MnNb4O12 (P1); r²SCAN+U (remark: without LO-TO splitting); highest Γ-point phonon frequency: 954 cm-1
Ba3FeGe5O14 (C2, no. 5); r²SCAN+U (remark: has imaginary modes; without LO-TO splitting); highest Γ-point phonon frequency: 829 cm-1
Cu2ScF8 (C2/m, no. 12); r2SCAN meta-GGA (remark: has imaginary modes; without LO-TO splitting); highest Γ-point phonon frequency: 613 cm-1
CsGdCdTe3 (Cmcm, no. 63); r²SCAN+rVV10 (remark: without LO-TO splitting); highest Γ-point phonon frequency: 167 cm-1
BaCa2S3 (P-3m1, no. 164); r²SCAN+rVV10 (remark: without LO-TO splitting); highest Γ-point phonon frequency: 307 cm-1
FeTa2F12 (P-1, no. 2); r²SCAN+U+rVV10 (remark: without LO-TO splitting); highest Γ-point phonon frequency: 734 cm-1
Zr5C4N (R-3m, no. 166); r2SCAN meta-GGA (remark: without LO-TO splitting); highest Γ-point phonon frequency: 661 cm-1
ZnNiFe4O8 (R3m, no. 160); r²SCAN+U (remark: without LO-TO splitting); highest Γ-point phonon frequency: 664 cm-1
RbFeF3 (Cmmm, no. 65); r²SCAN+U (remark: without LO-TO splitting); highest Γ-point phonon frequency: 412 cm-1
half-Heusler TiIrSb (F-43m); r2SCAN meta-GGA (remark: without LO-TO splitting); highest Γ-point phonon frequency: 229 cm-1
Mn2SnS6 (C2/m); r²SCAN+rVV10 (remark: without LO-TO splitting); highest Γ-point phonon frequency: 373 cm-1
SrCuTeO6 (P312, no. 149); r2SCAN meta-GGA (remark: without LO-TO splitting); highest Γ-point phonon frequency: 705 cm-1